Computed values

Within r²SCAN, tetragonal ZrIn₃ (space group I4/mmm) is found to have a volume of 22.4 Å³/atom.
Within HSE, La_Sr in monoclinic SrTe₂F₁₀ (space group C2/c) is found to have a transition level above valence band (+1/-1) of 4.63 eV and a transition level below conduction band (+1/-1) of 1.93 eV.
Within HSE, the La_Hf-Ca_Hf complex in baddeleyite-type hafnium(IV) oxide (remark: the host may rearrange around Ca_Hf–La_Hf(0); the host may rearrange around Ca_Hf–La_Hf(-1)) is found to have a transition level above valence band (0/-1) of 0.79 eV and a transition level below conduction band (0/-1) of 4.90 eV.
Within r2SCAN+rVV10, the (11-1) monoclinic Ag₂InGaTe₂Se₂ surface (space group C2) (outermost layer Te, subsurface In, from the bulk band edges) is found to have an ionization potential of 5.40 eV.
A (100) slab of Co-åkermanite (Ca₂CoSi₂O₇) (outermost layer O, subsurface Ca, from the bulk band edges) was studied in HSE, where its ionization potential equals 6.70 eV.
The (0001) surface of Ti6In2N (space group P-3m1) (ending in 2 Ti over TiIn) was studied in r²SCAN, where its outer atoms move out from slab middle (Ti) equals -0.05 Å.
Within r²SCAN, one oxygen and one selenium atom with their lattice sites swapped in monoclinic Sc₂O₂(SeO₃) (space group P2₁/c) (charge: 0) (remark: ends as another defect, in which an exchanged atom lies far from the site that it was given) is found to have an energy to exchange two nearby atoms of 7.65 eV.
Within r2SCAN with HSE06 band edges, K on Ba's site in rhombohedral BaTiO3 (space group R3m) (in the growth that favours it most) (remark: further charges may be stable) is found to have a formation energy with Fermi level in mid gap of 0.01 eV.
Within r2SCAN+U, the (001) monoclinic CsCrP₂O₇ surface (space group P2₁/c) (outermost layer O, subsurface O and Cs) is found to have a filled surface states above valence top of 0.49 eV, an empty surface states below conduction bottom of 0.78 eV and a tensile surface stress averaged over directions of 1.0 N/m.
Within r²SCAN, the (10-17) rhombohedral YScN₂ surface (space group R-3m) (outermost layer a half-occupied layer of Y, subsurface N) is found to have a surface energy of 1.78 J/m2.
the (0001) rhombohedral LaZnSbS surface (space group R-3m) (outermost layer Zn, subsurface Sb) was studied in r2SCAN+rVV10, where its surface energy equals 0.45 J/m2.
Within r2SCAN with HSE06 band edges, F_S in wurtz-stannite CZSiS (crystallographic site 2a located at 0, 0.36, 0.87) is found to have a transition level above valence band (+1/-1) of 1.82 eV and a transition level below conduction band (+1/-1) of 0.85 eV.